Simulation summary

Crystal	System	Method	Remark	Band centre of the minority-spin Mo d states in the conduction band above the VBM [eV]	Minority-spin Mo d conduction-band level bottom above the VBM [eV]	E_top(Mo d, minority spin, in CB) − E_VBM [eV]	Occupancy of the minority-spin Mo d resonance in the conduction band [%]	Fraction on the molybdenum atom of the minority-spin Mo d level in the conduction band [%]
Zn2SnO4 (P4122) with Mo on 12.5% of the Zn sites (3.1×10²¹ cm⁻³)	periodic array of neutral dopants, site beside 6 O, at the undoped r2SCAN lattice, no spin-orbit coupling	TASK on r2SCAN geometries	not checked against measurements; the valence band edge is ill-defined	5.43	4.86	5.91	0.0	68